Calculated properties

Task: estimate the rev-vdW-DF2 result for the reaction cyclo[CCCH2CHCCHCHCH]* → cyclo[CCCHCHCCHCHCH]* + H* on Rh(100).
Answer: r(C···H) of the scissile bond in the transition structure 1.57 Å, transition-state imaginary-mode wavenumber with immobile slab atoms, sign dropped 790 1/cm, q<sub>ads</sub>(TS), net Bader charge -0.60 e and ΔE<sub>ZPE</sub>‡ for the forward reaction -0.21 eV